We ran DFT (PBEsol) on F at the Σ5 (210)[001] symmetric tilt boundary in body-centred cubic W (solute concentration per unit boundary area: 1.11 nm⁻²) (remark: the same calculation in r2SCAN missed its lab check) and found that its impurity segregation energy at its preferred segregation site, relative to its preferred site in bulk tungsten (negative if bound) is -3.16 eV.